[r2SCAN+rVV10] As(0001)/Mg4Nb2O9(0001): d_min (film–substrate) = 2.82 angstrom, dipole-induced potential shift at the interface = 0.49 eV
[r2SCAN+rVV10] TaRu(101)/Sr2TiO4(001): d_min (film–substrate) = 1.91 angstrom, dipole-induced potential shift at the interface = 3.59 eV
[r2SCAN with HSE06 band edges] Si(111)/Ru2Si interface, with Au segregation (remark: this method failed its lab check): Schottky barrier to the conduction band = 0.72 eV, Schottky barrier to the valence band = 0.40 eV
[r2SCAN with HSE06 band edges] AlP(001)/GdSi interface (remark: this method failed a lab check: a barrier's change between two contacts on one III–V crystal; this method failed a lab check: a barrier's change between two nitrides or other such compounds on Si or Ge; 4f levels left out): Schottky barrier to the conduction band = 0.25 eV, Schottky barrier to the valence band = 2.01 eV
[r2SCAN+rVV10] Fm-3m KBr(100) on Fm-3m SrSe(100): work of separation = 0.60 J/m2, d_min (film–substrate) = 3.21 angstrom, dipole-induced potential shift at the interface = -0.47 eV
[r2SCAN with hybrid band edges] amorphous Al0.5Ti0.5O1.5N0.17 on a ML MoS2 substrate (remark: a learned potential made the glass; this method failed its lab check): electron injection barrier = 1.05 eV, hole injection barrier = 1.733 eV
[r2SCAN+rVV10] monoclinic Ga2O3(100)/MgF2(100): work of separation = 0.91 J/m2, d_min (film–substrate) = 1.93 angstrom, dipole-induced potential shift at the interface = -1.15 eV
[r2SCAN+rVV10 with HSE06 band edges] BaSnO3(100)/cubic CdSe(110) interface: ΔEv (BaSnO3 relative to CdSe) = -1.97 eV, ΔEc (BaSnO3 relative to CdSe) = -0.78 eV
[r2SCAN+rVV10] R-3m Ba3As2O8(0001) on R3m MoS2(0001): work of separation = 0.34 J/m2, d_min (film–substrate) = 3.47 angstrom, dipole-induced potential shift at the interface = -0.40 eV
[r2SCAN+rVV10] body-centered cubic W(110)/Ca2Nb2O7(110): d_min (film–substrate) = 2.00 angstrom, dipole-induced potential shift at the interface = 1.72 eV
[r2SCAN+rVV10] LaScO3(100)/ML WSe2 (remark: an idealized interface; this method failed its lab check): inverse interfacial capacitance density in the static limit = 4.0 m²/F, added EOT (electronic + ionic response) = 1.4 angstrom
[r2SCAN+rVV10] Pd5B2(100)/LaTaO4(001) (remark: this method failed a lab check: work of separation): work of separation = 1.16 J/m2